Simulation summary

r2SCAN+rVV10 predicts that a substrate-free Hf0.5Zr0.5O2 film 8 cation layers thick, cut parallel to the (100) plane of the tetragonal P42/nmc crystal (indices based on a 3.6 × 3.6 × 5.2 Å unit cell, layered Hf/Zr ordering, 1 adsorbed HCl per face, 37 Å² surface cell) (remark: not checked against measurements) has a surface stress along the cell's 5.18 Å edge (positive if tensile) of -1.19 N/m, a surface stress perpendicular to the cell's 5.18 Å edge (positive if tensile) of 1.82 N/m and a magnitude of the shear surface stress along the cell's 5.18 Å edge of 0.84 N/m.